First-principles data

| Crystal | Symmetry | System | Theory | Result |
|---|---|---|---|---|
| trigonal Ca<sub>9</sub>Sn<sub>3</sub>N<sub>2</sub> | P-3m1, No. 164 | - | Meep, on r2SCAN | wire-grid extinction ratio (ER) at λ = 365 nm 23.9 dB; pass-axis transmittance of the wire grid at 365 nm 66 % |
| trigonal Cs<sub>2</sub>Au<sub>3</sub>Br | P-3m1, No. 164 | - | DFT-r2SCAN | variation of reflectance R with polarisation at 633 nm 34 points |
| orthorhombic Al<sub>4</sub>As<sub>2</sub>S<sub>3</sub> | Pca2<sub>1</sub>, No. 29 | - | r2SCAN+rVV10 | volume per atom 22.4 Å³ per atom |
| GdFeNi2 | R-3m | - | DFT-r2SCAN | heat of formation -0.24 eV atom⁻¹ |
| monoclinic NdTiNbO<sub>6</sub> | P2<sub>1</sub>/c, No. 14 | - | r2SCANh | heat of formation -3.40 eV atom⁻¹ |
| orthorhombic GeVF<sub>8</sub> | Pmna, No. 53 | - | r2SCAN+U+rVV10 | volume per atom 11.8 Å³ per atom |
| tetragonal ordered Na<sub>0.5</sub>Li<sub>0.5</sub>Ca<sub>2</sub>SbO | P4/mmm, No. 123 | (100) facet | r2SCAN+rVV10 | surface energy σ 0.99 J m-2 |
| rhombohedral CoSc<sub>3</sub>O<sub>6</sub> | R-3, No. 148 | - | r2SCAN+rVV10 | bulk elastic modulus 200 GPa |
| Zr3B2N2 | P-6m2 | - | DFT-r2SCAN | net magnetic moment μ 0.00 Bohr magnetons per atom |
| monoclinic NaSr<sub>2</sub>Y<sub>2</sub>AsS<sub>4</sub> | C2/m, No. 12 | - | DFT-r2SCAN | modulus of rigidity 38 GPa; Young's modulus 94 GPa |
| hexagonal TlEu<sub>6</sub>Ag<sub>3</sub>Te<sub>14</sub> | P6<sub>3</sub>/mcm, No. 193 | - | r2SCAN+rVV10 | volume per atom 31.0 Å³ per atom |
| pyrochlore La2Hf2O7 | Fd-3m | - | DFT-r2SCAN | max. principal κ<sub>L</sub> (300 K, BTE, r2SCAN) 2.75 W/m-K |